DFT results

Compound & Symmetry & Theory & Remark & Enthalpy of formation [eV atom⁻¹] & lab value \\
\hline
cesium pentafluoroaluminate & P4/mmm & PET-MAD-S 1.6+D3(BJ) (machine-learned potential) & - & -3.5 & - \\
ordered Zr0.5Ti0.5Te3 & Pm & rVV10 & - & -0.5 & - \\
ZrFe2Ga & Fm-3m & MACE-MPA-0 (machine-learned potential) & - & -0.2 & - \\
Pt2Mg3In & Pn-3m & r2SCAN & - & -0.7 & - \\
Ti5HfCN5 & P3m1 & r²SCAN+D3(BJ)-ATM & - & -1.8 & - \\
ordered Si0.5Ge1.5C3 & Cm & HSE06 & - & 0.9 & - \\
PtPbF6 & R-3 & LDA & - & -1.9 & - \\
InGa4P4Sb & Cm & PBEsol & - & -0.3 & - \\
SrSnS2 & R-3m & PET-OMat-S (machine-learned potential) & - & -1.3 & - \\
Pt3CdAg & P2/m & optB88-vdW & - & -0.1 & - \\
CsNaS & R-3m & r2SCAN & - & -1.2 & - \\
BaCa3H4N4 & I4mm & PBEsol & - & -0.7 & - \\
chromium monosilicide & P2_13 & LAK & - & 0.1 & formation enthalpy = -15 kcal/mol, or -0.325 eV/atom (298 K) \\
CaRh2B2 & Fddd & LAK & doubtful: it includes the strain energy of another functional's geometry & -0.6 & - \\
Zn3TaVO8 & Cmc2_1 & HSE06 & - & -2.1 & - \\
VInO2 & R-3m & r²SCAN+D3(BJ) & doubtful: the cells may be in different spin or electronic states, so their differences needn't come from the stated change & -2.0 & - \\
La2ZnNiO6 & R-3 & optB86b-vdW & doubtful: it includes the strain energy of another functional's geometry & -2.5 & - \\
Hf2TaNbGe2 & Immm & r²SCAN+D3(BJ)-ATM+SOC & - & -0.7 & - \\
Mg2Hg4Se5Te & P3m1 & r2SCAN & - & -0.6 & - \\
InMoO4F & C2/m & WC & doubtful: it includes the strain energy of another functional's geometry & -2.0 & - \\
AuCuGa2Te2Se2 & C2 & r2SCAN & - & -0.4 & - \\
SrPtZnAl2 & I4mm & vdW-DF-C09 & - & -0.6 & - \\
Na2SiSO6 & R3 & SevenNet-0 (machine-learned potential) & - & -1.7 & - \\
InGa3Te10 & Cm & PET-MAD-S 1.6+D3(BJ) (machine-learned potential) & - & -0.3 & - \\